{"formula": "Lu2NbBiO8", "sg": "C2", "xc": "r²SCAN", "Nb-site bond length averaged over the 6 nearest neighbours [angstrom]": 2.115}
{"formula": "Hf2TaNbS4Se4", "sg": "C2/m", "xc": "r²SCAN+D3(BJ)", "Nb-site bond length averaged over the 6 nearest neighbours [angstrom]": 2.537}
{"formula": "monoclinic MnNbTe4", "sg": "#10", "xc": "r²SCAN+rVV10", "Nb-site bond length averaged over the 6 nearest neighbours [angstrom]": 2.799}
{"formula": "GdNbO4", "sg": "P2/c", "xc": "PBEsol", "Nb-site bond length averaged over the 6 nearest neighbours [angstrom]": 2.024}